[r2SCAN] one additional Ar atom incorporated in an amorphous WSi2 matrix, in one cell, at the most stable site, with nearby atoms Si 2.72, Si 2.78, Si 2.86, Si 2.92, Si 3.05, Si 3.13, Si 3.37, W 3.37, Si 3.40, Si 3.42, Si 3.43, W 3.44, W 3.63, W 3.70, W 3.72, W 3.73, W 4.07, W 4.19 Å away (remark: a most stable site has a host atom moved to another place, and a lower one may have been missed; a learned potential made the glass): Bader charge of Ar = -0.13 e, rough partial volume of Ar = 11.6 Å³, largest displacement of a host atom (one of Si) = 2.58 Å
[r2SCAN+rVV10] silicon-rich hydrogenated amorphous silicon nitride (SiN:H) with 13% H (modelled as Si52N56H16), one Ar atom, at one cell's lowest site, centred 2.39 Å from the nearest atom of the undisturbed glass, closest contact Ar to H 2.58 Å, at rest (remark: the glass is a bond-switching model): Bader charge of Ar = -0.02 e, largest displacement of an atom of the glass = 0.20 Å, strain energy of the glass = 0.04 eV